In2GaBN4 (I-42m) / AM05 / theoretical band gap 0.5 eV